Simulation summary

amorphous InGaZnO₄ surface carrying 6.9 × 10¹⁴ OH/cm², band of the bend of OH bonded to Al and In (the lower in wavenumber of 2 such; one mode per cell) at the reacting site after the step O-AlCl2* + H2O → O-AlCl(OH)* + HCl (earlier: AlCl3 monomer binds at O-H and loses Cl as HCl), A_cell = 1.2 nm²
functional: rev-vdW-DF2
remark: such values missed their lab check in r2SCAN+rVV10; one small patch, and a learned potential made the glass; the product may have lower forms
harmonic wavenumber: 763 cm-1